Simulation summary

formula & case & method & remark & result \\
\hline
HfO2/Si(001) & Si atom (bonded to 1 O at 1.59 Å and 2 Si at 2.28 Å; 0.0 Å from the defect's centre; 1.1 Å into the Si from the interface) at a Si dangling bond (backed by two Si and one O) (charge +1; 1.1 Å into the Si from the interface) in a stack & HSE06 & one small model of the interface & IAO atomic charge of silicon in the electronic ground state 0.83 e \\
P(CH3)3(a) → P(CH3)2(a) + CH3(a), θ-CuAl2(001), Al termination & - & RPBE//rev-vdW-DF2 & - & forward activation barrier from the adsorbed reactant 1.74 eV; transition-state energy referenced to the vapor-phase reactant 1.24 eV \\
otherwise chlorine-terminated Si(001)-2×1 surface & reaction Si3H8(g) → Si2H5* + SiH3* (dissociative adsorption) at the two atoms of one dimer (bare Si and bare Si), simulation cell of area 2.36 nm² & r²SCAN+rVV10 & so low a frequency is only rough & lower bound on the imaginary frequency of the transition state 37 1/cm \\
bilayer of H-WSTe (S-W-Te from the bottom) on MoSe2 sliding from AbA BcB to AbA CaC stacking & atomic planes listed from the bottom, A/B/C for anions, layers strained to share one in-plane unit cell & r²SCAN+rVV10 & not checked against measurements & interlayer binding energy (in AbA BcB stacking) 21.97 meV/Å²; sliding barrier (out of AbA BcB stacking) 18.77 meV per unit cell; sliding barrier per area (out of AbA BcB stacking) 1.959 meV/Å²; energy barrier for sliding out of AbA CaC stacking 13.70 meV per unit cell; peak interlayer shear stress (out of AbA BcB stacking) 497 MPa \\
low-density a-InGaZnO4 (ρ = 4.75 g/cm³) & In atom (bonded to 4 O at 2.03 to 2.09 Å), defect-free, melt-quenched sample 4 & LAK on r²SCAN geometries & such values missed their lab check, which had only other elements; a learned potential made the glass & C_Q(¹¹⁵In) 167 MHz \\
AlCl/NiAl(110), Al/Ni-terminated surface & A = 0.94 nm² & r²SCAN+rVV10//rev-vdW-DF2 & not checked against measurements; lies above a mixture of thinner and denser layers in rev-vdW-DF2 & integral adsorption energy per adsorbate at 3.2 nm⁻² (negative if bound) -2.92 eV; integral adsorption energy per adsorbate at 4.3 nm⁻² (negative if bound) -2.94 eV; integral adsorption energy per adsorbate at 5.3 nm⁻² (negative if bound) -2.96 eV \\
a free-standing (011) film of 8 cation layers cut from polar orthorhombic (Pca21) ZrO2 & polar axis c, at +3% biaxial strain, with 1 × (OH⁻ added on the positive face and H⁺ added on the negative face) per 40 Å² cell & r²SCAN on r²SCAN+rVV10 geometries & not checked against measurements; includes the effect of the field from its faces' net charge & excess energy per surface area (mean of both faces, relative to the equally strained crystal and free H2O at 0 K) 1.156 J/m²; energy relative to the bulk monoclinic (P21/c) phase without strain and free H2O at 0 K 461.1 meV per cation \\
the gas-phase dissociative electron attachment e⁻ + Hf(O)H → HfO + H⁻ & - & B2GP-PLYP-D3(BJ)//ωB97X-D3(BJ) & not checked against measurements & thermochemical onset at 0 K 1.61 eV \\